Calculated properties

formula, space group, case, functional, result
LuN, Fm-3m, "(001) surface, 11.8 Å film", PBE, surface energy per unit area 1.18 J/m²
monoclinic CoGeIrSi, "P21, No. 4", "(100) facet, 4.6 Å film", PBE, valence band maximum below the vacuum level 4.75 eV
monoclinic NbS4Sb, "P2/m, No. 10", "isolated sheet, 1 layer", PBE+D3(BJ), mean nearest-neighbour distance 2.496 Å; geometric thickness (center to center of the outermost atoms) 2.922 Å; unit-cell edge length a 3.562 Å; unit-cell edge length b 6.489 Å
ordered ZrSe0.25S1.75, -, isolated sheet, HSE06@PBE, CBM depth below vacuum 4.80 eV
tetragonal BrClTi, "P4/nmm, No. 129", "(100) facet, 4.6 Å film", PBEsol, valence band maximum below the vacuum level 3.63 eV
monoclinic ordered In0.5GaAl0.5O3, "Cm, No. 8", -, PBEsol, computed E_gap 2.19 eV
Ga2AlAs3, I-4m2, "neutral Cu interstitial, under +1% of biaxial strain in the (001) plane, 30-atom cell, from the pure elements", PET-OMat-S (machine-learned potential), ΔEf 1.37 eV
trigonal ordered Mg0.25Hg0.25Zn0.5S, "P3m1, No. 156", "Cu_i[0], 32-atom cell, from the pure elements", PET-OMat-S (machine-learned potential), ΔEf 1.03 eV